Computed values

Within PBEsol, Y2PtZn (P4/mmm, #123) is found to have a formation enthalpy of -0.78 eV atom⁻¹. V5Co (Cmmm) was studied in HSE06 (remark: doubtful: it includes the strain energy of another functional's geometry), where its formation enthalpy equals -0.03 eV atom⁻¹. Within SCAN, Hf2Si3N5 (I4/mmm) (remark: doubtful: it includes the strain energy of another functional's geometry) is found to have a formation enthalpy of -0.69 eV atom⁻¹. Within r²SCAN, Pt2Tl3 (P-3m1, #164) is found to have a formation enthalpy of -0.07 eV atom⁻¹. AuNiCo6In4 (P3m1, #156) was studied in MACE-MPA-0 (machine-learned potential), where its formation enthalpy equals 0.19 eV atom⁻¹. Within vdW-DF-cx, Ni2MoS2Se4 (P3m1) (remark: doubtful: it includes the strain energy of another functional's geometry) is found to have a formation enthalpy of -0.39 eV atom⁻¹. MnFePtNi (Imm2, #44) was studied in PBEsol, where its formation enthalpy equals -0.11 eV atom⁻¹. Hg2MgSSe2 (P-3m1, #164) was studied in LDA, where its formation enthalpy equals -0.49 eV atom⁻¹. Within r2SCAN-L, Ba4As2S (Fd-3m, #227) is found to have a formation enthalpy of -1.49 eV atom⁻¹. Within PET-OMAD-S (machine-learned potential), MgCdScN (R3m, #160) is found to have a formation enthalpy of -0.19 eV atom⁻¹. Within PET-OMat-S (machine-learned potential), In2Ga2Al3As7 (R3m, #160) is found to have a formation enthalpy of -0.35 eV atom⁻¹. Within vdW-DF-C09, LiNbIrGa (F-43m, #216) is found to have a formation enthalpy of -0.57 eV atom⁻¹. Within r2SCAN+D3(BJ), C14H4Cl6N4 (P-1, #2) is found to have a formation enthalpy of -0.05 eV atom⁻¹. Within rMS-RPBEl, CoRu2PdGe4 (Pm) (remark: doubtful: it includes the strain energy of another functional's geometry) is found to have a formation enthalpy of -0.37 eV atom⁻¹. K2CN2 (I4/mmm) was studied in r²SCAN, where its formation enthalpy equals -0.58 eV atom⁻¹. Within PBEsol, FePt6In (P4/mmm, #123) is found to have a formation enthalpy of -0.28 eV atom⁻¹. Within r2SCAN+SOC, Nb2ZrTaW4Si4 (Amm2, #38) is found to have a formation enthalpy of -0.38 eV atom⁻¹. Within r2SCAN+D3(BJ), CuAgN2C2O2 (P-1, #2) (P-1-ordered, unlike-pair fraction 0%) is found to have a formation enthalpy of 0.38 eV atom⁻¹. Within PBEsol, LaInAl2O6 (R32, #155) is found to have a formation enthalpy of -2.85 eV atom⁻¹. Within LDA, C2Cl4N3Sb (Cmcm, #63) (remark: doubtful: it includes the strain energy of another functional's geometry) is found to have a formation enthalpy of -0.16 eV atom⁻¹. ZrFe2Ge (Fm-3m) was studied in RPA@r2SCAN, where its formation enthalpy equals -0.30 eV atom⁻¹. Within r²SCAN, Ti4N3O (Cmmm) is found to have a formation enthalpy of -2.16 eV atom⁻¹. Within r²SCAN, ordered VS0.5Te0.75Se0.75 (Pm, #6) (remark: doubtful: it includes the strain energy of another functional's geometry) is found to have a formation enthalpy of -0.72 eV atom⁻¹. Within RPA@PBEsol, MoMnIr2 (P4/mmm, #123) (remark: doubtful: it includes the strain energy of another functional's geometry) is found to have a formation enthalpy of -0.27 eV atom⁻¹. Within optB88-vdW, La2Au6Zn (P-3m1, #164) is found to have a formation enthalpy of -0.61 eV atom⁻¹. Li2RaTiSe4 (I-42m, #121) was studied in PBEsol, where its formation enthalpy equals -1.35 eV atom⁻¹. Within PBEsol, ordered EuZnGe0.5Sn0.5 (P-6m2, #187) is found to have a formation enthalpy of -0.59 eV atom⁻¹. PbSi4C (P3m1) was studied in BEEF-vdW, where its formation enthalpy equals 0.29 eV atom⁻¹. Within MS0, MgAu2SiS2Se2 (C2, #5) is found to have a formation enthalpy of -0.51 eV atom⁻¹. Within BEEF-vdW, Mn5Pt3 (P4/mmm) (remark: doubtful: it includes the strain energy of another functional's geometry) is found to have a formation enthalpy of -0.10 eV atom⁻¹. Within LDA, SrPdPt2O6 (Cmmm) is found to have a formation enthalpy of -1.40 eV atom⁻¹. HgGaTe2 (I4/mcm, #140) was studied in vdW-DF-cx, where its formation enthalpy equals -0.19 eV atom⁻¹.